According to r2SCAN, Mg3Sb2 (space group P2/m) has a formation energy of -0.50 eV per atom. In the lab, Mg3Sb2 (P-3m1) shows a formation enthalpy of -68 kcal/mol.